Computed values

DFT-r2SCAN predicts that VMo₅B₄ (P4/m) has a principal EFG component Vzz at the V site of -1.04 ×10²¹ V/m², a quadrupole asymmetry parameter for vanadium of 0.00, a V quadrupolar coupling magnitude of 1.30 MHz, a maximum vanadium nuclear quadrupole resonance (NQR) frequency of 0.280 MHz, a principal EFG component Vzz at the B site of -0.23 ×10²¹ V/m² and a quadrupole asymmetry parameter for boron of 0.99.
DFT-r2SCAN predicts that KWO2F3 (Imma) has a principal EFG component Vzz at the O site of 5.54 ×10²¹ V/m², a quadrupole asymmetry parameter for oxygen of 0.08, an O quadrupolar coupling magnitude of 3.43 MHz and a maximum oxygen nuclear quadrupole resonance (NQR) frequency of 1.03 MHz.
r²SCAN+rVV10 gives antiperovskite Sr₃SbN (Pm3̄m) a principal EFG component Vzz at the Sr site of -20.6 ×10²¹ V/m², a quadrupole asymmetry parameter for strontium of 0.00, a Sr quadrupolar coupling magnitude of 152 MHz, a maximum strontium nuclear quadrupole resonance (NQR) frequency of 25.4 MHz, a principal EFG component Vzz at the Sb site of 0.00 ×10²¹ V/m² and a principal EFG component Vzz at the N site of 0.00 ×10²¹ V/m².
r²SCAN+rVV10 gives Cs3Ga2S4 (C2/c) a principal EFG component Vzz at the Ga site of -2.85 ×10²¹ V/m², a quadrupole asymmetry parameter for gallium of 0.98, a Ga quadrupolar coupling magnitude of 11.8 MHz and a maximum gallium nuclear quadrupole resonance (NQR) frequency of 6.78 MHz.
r²SCAN+rVV10 predicts that pharmacolite (CaHAsO₄·2H₂O) has a principal EFG component Vzz at the Ca site of 1.87 ×10²¹ V/m², a quadrupole asymmetry parameter for calcium of 0.80, a Ca quadrupolar coupling magnitude of 1.84 MHz, a maximum calcium nuclear quadrupole resonance (NQR) frequency of 0.368 MHz, a principal EFG component Vzz at the As site of 10.0 ×10²¹ V/m² and a quadrupole asymmetry parameter for arsenic of 0.57.
DFT-r2SCAN predicts that Ba5ZnIn2 (Pbam) has a principal EFG component Vzz at the Zn site of 5.68 ×10²¹ V/m², a quadrupole asymmetry parameter for zinc of 0.89, a Zn quadrupolar coupling magnitude of 16.8 MHz, a maximum zinc nuclear quadrupole resonance (NQR) frequency of 4.52 MHz, a principal EFG component Vzz at the In site of -7.42 ×10²¹ V/m² and a quadrupole asymmetry parameter for indium of 0.89.
DFT-r2SCAN gives Sc₆AsP₃S₂ (C2/m) a principal EFG component Vzz at the As site of 0.69 ×10²¹ V/m², a quadrupole asymmetry parameter for arsenic of 0.24, an As quadrupolar coupling magnitude of 5.16 MHz, a maximum arsenic nuclear quadrupole resonance (NQR) frequency of 2.61 MHz, a principal EFG component Vzz at the S site of -0.32 ×10²¹ V/m² and a quadrupole asymmetry parameter for sulfur of 0.78.
DFT-r2SCAN predicts that MoNi9In2 (P4/mmm) has a principal EFG component Vzz at the Mo site of 3.12 ×10²¹ V/m², a quadrupole asymmetry parameter for molybdenum of 0.00, a Mo quadrupolar coupling magnitude of 1.66 MHz, a maximum molybdenum nuclear quadrupole resonance (NQR) frequency of 0.497 MHz, a principal EFG component Vzz at the In site of 0.96 ×10²¹ V/m² and a quadrupole asymmetry parameter for indium of 0.00.
DFT-r2SCAN predicts that Ba4AgTi3O12 (Im-3m) has a principal EFG component Vzz at the Ag site of 0.00 ×10²¹ V/m², a principal EFG component Vzz at the Ba site of 2.66 ×10²¹ V/m², a quadrupole asymmetry parameter for barium of 0.00, a Ba quadrupolar coupling magnitude of 15.2 MHz, a maximum barium nuclear quadrupole resonance (NQR) frequency of 7.60 MHz and a principal EFG component Vzz at the Ti site of -0.28 ×10²¹ V/m².
DFT-r2SCAN gives KTaCl₂F₄ (P4₂/mcm) a principal EFG component Vzz at the F site of 4.02 ×10²¹ V/m² and a quadrupole asymmetry parameter for fluorine of 0.50.
DFT-r2SCAN gives Mn₅Sn (Cmmm) a principal EFG component Vzz at the Sn site of 1.95 ×10²¹ V/m² and a quadrupole asymmetry parameter for tin of 0.47.
r²SCAN+rVV10 gives CsK₂TaTe₄ (I4̄2m) a principal EFG component Vzz at the Cs site of -8.73 ×10²¹ V/m², a quadrupole asymmetry parameter for cesium of 0.00, a Cs quadrupolar coupling magnitude of 0.724 MHz, a maximum cesium nuclear quadrupole resonance (NQR) frequency of 0.155 MHz, a principal EFG component Vzz at the K site of -2.25 ×10²¹ V/m² and a quadrupole asymmetry parameter for potassium of 0.27.
DFT-r2SCAN gives CaRhZnGe₂ (I4̄m2) a principal EFG component Vzz at the Zn site of 0.87 ×10²¹ V/m², a quadrupole asymmetry parameter for zinc of 0.00, a Zn quadrupolar coupling magnitude of 2.55 MHz, a maximum zinc nuclear quadrupole resonance (NQR) frequency of 0.766 MHz, a principal EFG component Vzz at the Ge site of 5.14 ×10²¹ V/m² and a quadrupole asymmetry parameter for germanium of 0.92.
DFT-r2SCAN predicts that Y₅AgGa₂ (I4/mcm) has a principal EFG component Vzz at the Ag site of -3.77 ×10²¹ V/m², a quadrupole asymmetry parameter for silver of 0.00, a principal EFG component Vzz at the Ga site of 3.82 ×10²¹ V/m², a quadrupole asymmetry parameter for gallium of 0.69, a Ga quadrupolar coupling magnitude of 15.8 MHz and a maximum gallium nuclear quadrupole resonance (NQR) frequency of 8.49 MHz.
r²SCAN+rVV10 gives C₁₆H₆Cu₂N₁₆ (P2₁/c) a principal EFG component Vzz at the Cu site of -17.3 ×10²¹ V/m², a quadrupole asymmetry parameter for copper of 0.51, a Cu quadrupolar coupling magnitude of 91.8 MHz and a maximum copper nuclear quadrupole resonance (NQR) frequency of 47.9 MHz.
r²SCAN+rVV10 predicts that HgIn₂IBr (C2/m) has a principal EFG component Vzz at the I site of -26.8 ×10²¹ V/m², a quadrupole asymmetry parameter for iodine of 0.29, an I quadrupolar coupling magnitude of 446 MHz, a maximum iodine nuclear quadrupole resonance (NQR) frequency of 132 MHz, a principal EFG component Vzz at the Br site of -15.1 ×10²¹ V/m² and a quadrupole asymmetry parameter for bromine of 0.89.
r²SCAN+U predicts that Ba₂UVO₆ (R3̄m) has a principal EFG component Vzz at the Ba site of 1.07 ×10²¹ V/m², a quadrupole asymmetry parameter for barium of 0.00, a Ba quadrupolar coupling magnitude of 6.09 MHz, a maximum barium nuclear quadrupole resonance (NQR) frequency of 3.05 MHz, a principal EFG component Vzz at the V site of 7.78 ×10²¹ V/m² and a quadrupole asymmetry parameter for vanadium of 0.00.
r²SCAN+rVV10 predicts that C₈H₁₃NO₃S (P2₁) has a principal EFG component Vzz at the N site of -8.96 ×10²¹ V/m², a quadrupole asymmetry parameter for nitrogen of 0.33, a N quadrupolar coupling magnitude of 4.43 MHz, a maximum nitrogen nuclear quadrupole resonance (NQR) frequency of 3.69 MHz, a principal EFG component Vzz at the S site of -17.6 ×10²¹ V/m² and a quadrupole asymmetry parameter for sulfur of 0.98.
DFT-r2SCAN predicts that KBa₂LaF₈ (I4̄m2) has a principal EFG component Vzz at the K site of -0.71 ×10²¹ V/m², a quadrupole asymmetry parameter for potassium of 0.00, a K quadrupolar coupling magnitude of 1.03 MHz, a maximum potassium nuclear quadrupole resonance (NQR) frequency of 0.515 MHz, a principal EFG component Vzz at the La site of 0.57 ×10²¹ V/m² and a quadrupole asymmetry parameter for lanthanum of 0.00.
DFT-r2SCAN predicts that V₂Pt₉In (P4/mmm) has a principal EFG component Vzz at the V site of -3.34 ×10²¹ V/m², a quadrupole asymmetry parameter for vanadium of 0.00, a V quadrupolar coupling magnitude of 4.20 MHz, a maximum vanadium nuclear quadrupole resonance (NQR) frequency of 0.900 MHz, a principal EFG component Vzz at the In site of 3.10 ×10²¹ V/m² and a quadrupole asymmetry parameter for indium of 0.00.
DFT-r2SCAN gives Mn2P (P4/nmm) a principal EFG component Vzz at the P site of -2.80 ×10²¹ V/m² and a quadrupole asymmetry parameter for phosphorus of 0.00.
r²SCAN+rVV10 predicts that Ba6Sn2NF (Fm-3m) has a principal EFG component Vzz at the F site of 0.00 ×10²¹ V/m².
DFT-r2SCAN gives NiPtGa₆ (C2/m) a principal EFG component Vzz at the Ni site of 2.30 ×10²¹ V/m², a quadrupole asymmetry parameter for nickel of 0.71, a Ni quadrupolar coupling magnitude of 9.01 MHz and a maximum nickel nuclear quadrupole resonance (NQR) frequency of 4.87 MHz.
DFT-r2SCAN gives La₂NiAu₃Ge₄ (P4̄m2) a principal EFG component Vzz at the La site of 4.43 ×10²¹ V/m², a quadrupole asymmetry parameter for lanthanum of 0.17, a La quadrupolar coupling magnitude of 22.0 MHz, a maximum lanthanum nuclear quadrupole resonance (NQR) frequency of 4.71 MHz, a principal EFG component Vzz at the Ni site of -0.60 ×10²¹ V/m² and a quadrupole asymmetry parameter for nickel of 0.00.